Q: What does DFT (r2SCAN) give for substitutional Si on the Al site in calcium aluminum selenide (CaAl2Se4) (Cccm) (1 in 12)?
A: The substitution energy is 3.01 eV.

Task: estimate the DFT (r2SCAN) result for barium tantalum oxide (BaTa5O8) (P4/m).
Answer: electronic DOS in a window of about ±0.4 eV centered on the Fermi energy 0.146 states/eV per atom

Q: What does HISS give for anti-B-sesquioxide-type Mg3N2(001) surface (10.6 Å film)?
A: The VBM depth below vacuum is 4.40 eV.

Q: What does DD-PBE0 give for Cr substituting for Si in Cu2ZnSiSe4 (Pmn21) (1 in 4) (remark: doubtful)?
A: The computed largest energy gap near the Fermi level is 0.625 eV.
Experimentally, undoped Cu2ZnSiSe4 (wurtz-stannite, Pmn21) has a band gap of 2.2 eV (indirect, E parallel to c, extrapolated to 0 K).

Q: What does hybrid DFT (HSE06) give for a slab cut parallel to the (10-10) plane of ScZr8 intermetallic (about 7 Å thick ({11-20} on the underlying hexagonal axes), with Ta for the outermost Zr)?
A: The computed bandgap is 0.00 eV.

Q: What does hybrid DFT (HSE06) give for a neutral missing Ge atom (site 1 of 2) in GeSi5 (R3) (48-atom cell, Si-rich) (remark: doubtful: it includes the strain energy of another functional's geometry)?
A: The ΔE_f is 4.31 eV.

Task: estimate the DFT (r2SCAN) result for a (10-10) film of BaSr (about 11 Å thick, with Ca for the outermost Ba).
Answer: electronic DOS in a window of about ±0.2 eV centered on the Fermi energy 1.361 states/eV per atom

Q: What does DFT-LDA give for a neutral Ta-on-Nb antisite in ordered TiTa2.5Nb0.5 (I4/mmm) (32-atom cell)?
A: The electronic DOS in a window of about ±0.4 eV centered on the Fermi energy is 1.524 states/eV per atom.

Task: estimate the BEEF-vdW result for ScHfIrCu intermetallic (F-43m).
Answer: electronic DOS in a window of about ±0.4 eV centered on the Fermi energy 0.684 states/eV per atom

Task: estimate the HSE12 result for a neutral Pt-on-Hf antisite in HfPtPd2 intermetallic (Cmcm) (32-atom cell).
Answer: electronic DOS in a window of about ±0.4 eV centered on the Fermi energy 0.249 states/eV per atom

Q: What does hybrid DFT (HSE06) give for substitutional Cr on the Y site in wakefieldite (VYO4) (1 in 8)?
A: The computed largest energy gap near the Fermi level is 4.215 eV, the computed occupied-unoccupied gap is 4.215 eV, the M_tot per cell is 3 Bohr magnetons and the largest local spin magnetic moment μ_spin is 2.651 Bohr magnetons.
In the lab, undoped VYO4 (I41/amd) shows a band gap of 3.8 eV.

Q: What does PET-OMAD-S (machine-learned potential) give for Hf6In2N (P-3m1)?
A: The B_0 is 117 GPa.